Task: estimate the optB88-vdW result for ordered Au2Cd0.5Hg0.5Br4 (Amm2, #38) (remark: doubtful: it relaxed to a cell whose proportions differ from the given one's by over 8%).
Answer: directionally averaged hole effective mass (harmonic mean) 1.740 mₑ

Q: What does r2SCAN+D3(BJ) give for C4HN5 (P2_1/c, #14) (ε_biax = +2.4% in the (010) plane) (remark: doubtful)?
A: The directionally averaged hole effective mass (harmonic mean) is 6.689 mₑ.

Q: What does rVV10 give for C4Cl6Ge2O4Ru (P21/c) (at 2 GPa) (remark: doubtful)?
A: The directionally averaged hole effective mass (harmonic mean) is 3.564 mₑ.

Q: What does LDA give for tin(II) selenide (SnSe) (P2_1/m, #11)?
A: The directionally averaged hole effective mass (harmonic mean) is 0.163 mₑ.
When SnSe (orthorhombic, distorted NaCl, Pnma) is measured, the hole mass is 0.15 m_e.

Task: estimate the r²SCAN result for ordered Mg0.2Cd0.4Hg0.4S (R3m, #160).
Answer: directionally averaged hole effective mass (harmonic mean) 0.289 mₑ

Q: What does HSE give for sodium niobium oxide (NaNbO3) (P4mm, #99) (+3.6% shear deformation between [001] and [110]) (remark: doubtful)?
A: The directionally averaged hole effective mass (harmonic mean) is 1.486 mₑ.

Q: What does LDA give for ordered Hf0.8Zr0.2S2 (C2/m, #12)?
A: The directionally averaged hole effective mass (harmonic mean) is 0.740 mₑ.

Q: What does r2SCAN+D4 give for C4H6N4O3S2 (P-1, #2) (-1.5% biaxial strain parallel to (100), zero out-of-plane strain) (remark: doubtful)?
A: The directionally averaged hole effective mass (harmonic mean) is 5.581 mₑ.

Task: estimate the GGA-PBEsol result for sodium bismuth disulfide (NaBiS2) (R-3m, #166) (constrained to the AgBiS2 lattice) (remark: doubtful).
Answer: directionally averaged hole effective mass (harmonic mean) 1.607 mₑ

Task: estimate the r²SCAN result for MoPb3O6 (C2/m, #12) (ε_biax = -3% in the (001) plane).
Answer: directionally averaged hole effective mass (harmonic mean) 0.584 mₑ, optical transition energy (median) 4.667 eV, strain energy per atom 12.56 meV per atom and half-trace of the in-plane stress tensor (compression negative) -4.343 GPa

Q: What does r²SCAN give for VAg2PO6 (C2/m, #12) (ε_biax = +1% in the (100) plane) (remark: doubtful)?
A: The directionally averaged hole effective mass (harmonic mean) is 4.081 mₑ.

Q: What does rev-vdW-DF2 give for C6H14F2N2O10Sn2 (P-1, #2) (pressurized to 2 GPa)?
A: The directionally averaged hole effective mass (harmonic mean) is 2.225 mₑ.

Task: estimate the r²SCAN result for Au3AlO6 (P-1, #2).
Answer: directionally averaged hole effective mass (harmonic mean) 2.677 mₑ, Hill-averaged shear modulus G_H 48.85 GPa, aggregate Young's modulus Y (VRH) 131.8 GPa, Poisson's ratio (Voigt–Reuss–Hill average) 0.349 and longitudinal sound velocity v_l (polycrystalline) 4.662 km/s

Task: estimate the HSE06+D3(BJ) result for C7H9NO2S (P1, #1) (remark: doubtful).
Answer: directionally averaged hole effective mass (harmonic mean) 2.858 mₑ

Q: What does mTASK give for W3MoO12 (I4mm) (remark: doubtful)?
A: The directionally averaged hole effective mass (harmonic mean) is 1.522 mₑ.

Task: estimate the LDA result for C6H2F4O2 (P2_1/c, #14) (remark: doubtful).
Answer: directionally averaged hole effective mass (harmonic mean) 7.673 mₑ

Task: estimate the GGA-PBEsol result for CdAg2SiSSe3 (Cm, #8).
Answer: directionally averaged hole effective mass (harmonic mean) 0.658 mₑ, Hill-averaged shear modulus G_H 16.05 GPa, aggregate Young's modulus Y (VRH) 44.12 GPa, Poisson's ratio (Voigt–Reuss–Hill average) 0.375 and longitudinal sound velocity v_l (polycrystalline) 3.852 km/s

Q: What does GGA-PBEsol give for CdPbF4 (P4/mmm, #123) (pressurized to 10 GPa)?
A: The directionally averaged hole effective mass (harmonic mean) is 2.094 mₑ.

Q: What does HSE06+D3 give for dinitrogen monoxide (N2O) (Pnma, #62) (pressurized to 2 GPa) (remark: doubtful)?
A: The directionally averaged hole effective mass (harmonic mean) is 3.280 mₑ.

Q: What does GGA-PBEsol give for spinel cadmium thiochromite (remark: doubtful: the gap is so narrow that the bands may be inverted)?
A: The directionally averaged hole effective mass (harmonic mean) is 1.606 mₑ.

Q: What does vdW-DF-C09 give for ordered Hf0.75Zr0.25O2 (P-4m2, #115) (ε_biax = -2% in the (001) plane) (remark: doubtful)?
A: The directionally averaged hole effective mass (harmonic mean) is 1.150 mₑ.

Q: What does LDA give for C10H10Br2N2Pd (C2/m) (-3% biaxial strain in the (100) plane) (remark: doubtful)?
A: The directionally averaged hole effective mass (harmonic mean) is 2.835 mₑ.

Q: What does LDA+U give for Sn2Al2BaO8 (P-3, #147) (remark: doubtful)?
A: The directionally averaged hole effective mass (harmonic mean) is 7.067 mₑ.

Task: estimate the LDA result for AlAgMg2S4 (Aem2, #39) (remark: doubtful).
Answer: directionally averaged hole effective mass (harmonic mean) 1.135 mₑ

Task: estimate the vdW-DF3-opt1 result for C7H11NO4 (P2_1, #4) (pressurized to 4 GPa).
Answer: directionally averaged hole effective mass (harmonic mean) 2.125 mₑ

Task: estimate the r2SCAN+D3(BJ)-ATM result for C8H6N2S6 (P2_1/c, #14) (pressurized to 1 GPa).
Answer: directionally averaged hole effective mass (harmonic mean) 0.978 mₑ

Q: What does r²SCAN give for GaTl2Cs3O6 (C2/m, #12) (ε_biax = +0.75% in the (010) plane) (remark: doubtful)?
A: The directionally averaged hole effective mass (harmonic mean) is 2.107 mₑ.

Task: estimate the GGA-PBEsol result for PbReF6 (R-3m) (remark: doubtful).
Answer: directionally averaged hole effective mass (harmonic mean) 3.093 mₑ

Task: estimate the TASK result for CaRbClBr2 (Cmcm, #63).
Answer: directionally averaged hole effective mass (harmonic mean) 1.578 mₑ

Q: What does r2SCAN+D3(BJ) give for C38H52N2O2 (P-1, #2)?
A: The directionally averaged hole effective mass (harmonic mean) is 2.192 mₑ.

Task: estimate the r2SCAN+rVV10 result for Al2Sc2B3N7 (Imm2, #44) (constrained to the Ga2Al2B3N7 lattice) (remark: doubtful).
Answer: directionally averaged hole effective mass (harmonic mean) 1.738 mₑ

Q: What does r²SCAN give for B3Sb2As (P3m1, #156)?
A: The directionally averaged hole effective mass (harmonic mean) is 0.204 mₑ.